## Cd3 Hg1 Se1 Te3 [P3m1]
GGA-PBEsol results
remark: without LO-TO splitting
highest zone-center phonon: 179 cm-1

## MoSiGe [P3212]
r2SCAN+SOC results
volume: 14.1 Å³/atom

## Mo4S7Te [R3m]
HSE results
density of states within about 0.4 eV of the Fermi level: 0.497 states/eV per atom

## Au1 Ni5 [P4/mmm]
optB88-vdW results
magnetic moment: 0.45 μB/atom